Calculated properties

WNbS2Te2 (P3m1, no. 156), +1% axial strain in the [1-100] direction | r2SCAN | calculated VBM–CBM gap 0.00 eV
InAl3N4 (Cm, no. 8), +1.5% axial strain in the [010] direction | GW (G₀W₀@PBEsol) | calculated VBM–CBM gap 3.63 eV
CsKSnCl6 (F-43m), -2.4% uniaxial strain along [001], other dimensions held | HSE06@PBE | calculated VBM–CBM gap 3.79 eV
HfSSe, freestanding sheet, under an in-plane biaxial strain of +0.75% | HSEsol | calculated VBM–CBM gap 1.42 eV